Calculated properties

ZnF2 [P42/nmc] / r2SCAN / valence-band hole effective mass within the ab plane 2.0 m_0 / m*_h,∥c 7.7 m_0
Fe5P4O16 [P-1] / r²SCAN+U / rigidity modulus 43.6 GPa / Young's modulus E 111 GPa / Poisson's ratio 0.27 / crystal density 3.59 g/cm3 / hydrostatic bulk modulus 73.0 GPa / A_U 0.68